First-principles data

compound; case; theory; remark; harmonic vibrational wavenumber [cm^-1]
rhombohedral perovskite LaAlO3; defect pair of magnesium replacing aluminum and nitrogen replacing oxygen (Mg_Al–N_O), charge +2, C1 symmetry, local vibrational mode: the highest of 2 found about its light atoms; PBEsol at r2SCAN's lattice; its lab check passed, but had no case like this; 895